Q: What does r²SCAN+rVV10 give for rs-ZnO (stress-free, space group Fm-3m) (remark: not checked against measurements)?
A: The average length of the bonds to zinc is 2.129 Å, the shortest Zn–ligand distance is 2.129 Å, the ECN of Zn is 6, the largest deviation of Zn from its ideal lattice site is 0.00 Å and the largest deviation of O from its ideal lattice site is 0.00 Å.